Computed values

We ran PBE+D3(BJ) on AgO4I (space group I-42m) (+2.4% biaxial strain in the (001) plane) (remark: doubtful) and found that its lattice parameter c is 6.997 Å, its average nearest-neighbor distance ⟨d$_{NN}$⟩ is 1.951 Å, its minimum first-shell coordination distance d$_{min}$ of O is 1.842 Å and its maximum distance from O to its first-shell neighbors is 1.842 Å.

We ran GGA-PBE on KBiHf2O6 (space group Amm2) (at 5 GPa) and found that its calculated E$_g$ is 3.7 eV.

We ran GGA-PBEsol on trigonal Co$_2$NiSn$_6$ (space group P-3m1) and found that its mean density of states in a window of roughly ±0.2 eV centred on E$_F$ is 0.368 states/eV per atom.

When rhombohedral AgO$_6$SbTi$_2$ (space group R3) is calculated with r²SCAN (remark: doubtful: it includes the strain energy of another functional's geometry), the ΔE$_f$ is -2.3 eV atom⁻¹.

We ran vdW-DF-C09 on CsCl-type AgMg ((111) in-plane biaxial strain of +1.5%, no out-of-plane cell relaxation) and found that its mean density of states in a window of roughly ±0.2 eV centred on E$_F$ is 0.289 states/eV per atom, its mean Fermi velocity ⟨v$_F$⟩ is 12.96 10⁵ m/s, its energy relative to the unstrained structure is 4.745 meV per atom and its average of the two in-plane principal stresses (tension taken as positive) is 2.645 GPa.

We ran GGA-PBEsol on mercury indium sulfide thiospinel and found that its ΔE$_f$ is -0.5 eV atom⁻¹.

When C11b NbSi2 (space group I4/mmm) is calculated with r²SCAN, the mean density of states in a window of roughly ±0.2 eV centred on E$_F$ is 0.292 states/eV per atom.

When tetragonal ordered NaTa$_{0.5}$Nb$_{0.5}$O$_3$ (space group P4/mmm) is calculated with mBJ, the calculated E$_g$^dir is 3.000 eV.

We ran GGA-PBEsol on monoclinic ordered Ge$_{0.5}$Si$_{0.5}$SSe (space group C2) (ε_[001] = +0.5%, uniaxial) and found that its V/N is 25 Å³ per atom.

When a two-dimensional (2D) nanosheet of Bi$_3$SSb$_3$Se$_2$Te$_6$ is calculated with TPSS, the calculated E$_g$^dir is 1.222 eV.

When tetragonal CSi$_3$ (space group P-4m2) (biaxial ε$_∥$ = +2.4%, (001) plane) is calculated with r²SCAN, the ε$_⊥$ (normal to the (001) plane) is -1.512 %.

When trigonal ordered In$_{0.5}$Ga$_{0.5}$P$_{0.5}$As$_{0.5}$ (space group P3m1) (ε_[0001] = +1.5%, uniaxial) is calculated with PET-OMAD-S (machine-learned potential), the energy relative to the unstrained structure is 2.179 meV per atom and the applied uniaxial stress (σ > 0 for tension) is 1.905 GPa.